PBEsol run on Sc2MnPd9 (space group P4/mmm), neutral Mn-on-Pd antisite (site 1 of 4), 24-atom cell, from the pure elements finished: ΔE_f = 0.33 eV
r2SCAN run on RbIn4 (space group I4/mmm, No. 139), In_Rb[0], 25-atom cell, In-rich growth conditions finished: ΔE_f = 0.32 eV
PET-MAD-S 1.6 (machine-learned potential) run on La2Ir4GaAs3 (space group P-4m2, No. 115), V_Ir[0] (site 3 of 3), 30-site supercell, all Δμ = 0 relative to the elemental phases finished: ΔE_f = 0.70 eV
r2SCAN+rVV10 run on CaAu6Ge2 (space group P4/mmm, No. 123), V_Au[0] (14-fold site), 36-site supercell, all Δμ = 0 relative to the elemental phases finished: ΔE_f = 0.65 eV
HSE06 run on SrAuSi (space group P3m1), neutral Si vacancy, 54-atom cell, from the pure elements (remark: doubtful: it includes the strain energy of another functional's geometry) finished: ΔE_f = 0.80 eV
PET-OMAD-S (machine-learned potential) run on TiNbMoAl5 (space group P4/mmm), neutral Al-on-Mo antisite, 32-atom cell, from the pure elements finished: ΔE_f = -0.97 eV
r2SCAN run on Al3PO7 (space group R3m, No. 160), V_O[0] (3-fold site), 33-site supercell, all Δμ = 0 relative to the elemental phases (remark: doubtful) finished: ΔE_f = 7.55 eV
PET-OMAD-S (machine-learned potential) run on Rh2PtIn (space group P4/mmm, No. 123), V_Pt[0], 32-site supercell, all Δμ = 0 relative to the elemental phases finished: ΔE_f = 1.72 eV
MS-PBEl run on dinickel boride (Ni2B) (space group Fm-3m, No. 225), Ni_B[0], 24-atom cell, B-rich growth conditions finished: ΔE_f = 3.53 eV
PBEsol run on AuAgF6 (space group P312, No. 149), Cu_i[0], 24-site supercell, all Δμ = 0 relative to the elemental phases finished: ΔE_f = -1.37 eV
SevenNet-0 (machine-learned potential) run on ScAuGa (space group P-6m2, No. 187), Au_Sc[0] (site 2 of 2), 36-site supercell, all Δμ = 0 relative to the elemental phases finished: ΔE_f = 1.35 eV
r2SCAN+rVV10 run on In3PAsSb (space group P-4m2, No. 115), P_As[0], 24-site supercell, all Δμ = 0 relative to the elemental phases finished: ΔE_f = 0.08 eV